First-principles data

When NiSi (MnP-type), (011) twin boundary, Mg on Ni site (areal solute density 1/0.66 nm⁻²) is calculated with r2SCAN (remark: not checked against measurements), the E_seg at the most stable segregation site, relative to a substitutional site in bulk NiSi (negative if bound) is -0.84 eV.